Task: estimate the DFT-PBEsol result for the polar o-phase of HfO₂ (Pca2₁) (in-plane lattice fixed to the polar phase's (111) plane at -2% biaxial strain, most stable orientation of this phase) (remark: not checked against measurements).
Answer: min(a_pc, b_pc, c_pc) 4.982 Å, intermediate-length cell edge in the pseudocubic setting 5.010 Å and largest of the three pseudocubic cell lengths 5.181 Å

Task: estimate the DFT-r2SCAN result for a Zn atom (bonded to 4 O; 3.88 Å from the defect) at an O vacancy (charge +2; the missing O was bonded to 3 In; nearest metals In at 2.1 Å, In at 2.2 Å, In at 2.2 Å, Zn at 3.0 Å and In at 3.2 Å) in amorphous InGaZnO₄ (remark: not checked against measurements; a learned potential made the glass; without the cell's charged background, about 0.2 eV higher per unit of positive charge; with the core hole its sign may differ).
Answer: initial-state Zn 1s core-level shift (CLS) from the mean Zn binding energy in the defect-free film 0.42 eV and defect-induced initial-state shift in the Zn 1s binding energy of the same atom -0.07 eV

Q: What does rev-vdW-DF2 give for the band of the Hf-Cl stretch of Cl bonded to Hf (one mode per cell) at the reacting site after the step O-HfCl3* + NH3 → O-HfCl2(NH2)* + HCl (earlier: HfCl4 binds at O-H and loses Cl as HCl) on (101) surface of α-cristobalite SiO₂ with 4.9 Q³ silanols/nm² (cell area 1.6 nm²) (remark: the product may have lower forms)?
A: The d_avg of the bonds involved in the stretching mode is 2.337 Å.

Task: estimate the r2SCAN+rVV10//rev-vdW-DF2 result for CH₃C(CH₂)CH₃* dissociation to CH₃C(CH₂)CH₂* + H* at the (10-15) surface of ruthenium (remark: not checked against measurements).
Answer: reaction energy with each species adsorbed separately -0.71 eV

Task: estimate the DFT-PBEsol result for the band of the wag of PH2 bonded to Si (one mode per cell) at the reacting site after the step PH3(g) → PH2* + H* (at two neighbouring top atoms (bare Si and bare Si)) on Si(111) covered with hydrogen except at the reacting site (cell area 1.2 nm²) (remark: not checked against measurements; the product may have lower forms; rough, from few k-points).
Answer: I_IR per cell (in-plane, x + y) 45 km/mol

Task: estimate the RPBE on rescaled rev-vdW-DF2 geometries result for S-doped stepped Mo(321) (one dopant atom on the Mo site 2.3 Å below the surface) (remark: the same calculation in rev-vdW-DF2 missed its lab check on pure metals).
Answer: E_sub (S from H₂S(g) − H₂(g), Mo to Mo(s)) 1.50 eV and E_segr from a like site at 4.0 Å depth to this site (negative if exothermic) -0.34 eV